DFT results

orthorhombic SrMnNiGe2 [F222, No. 22], F222 ordering; PBEsol+DMFT; largest long-lived d-shell local moment in the paramagnetic state 3.277 μ_B; largest unscreened (instantaneous) d-shell local moment 3.483 μ_B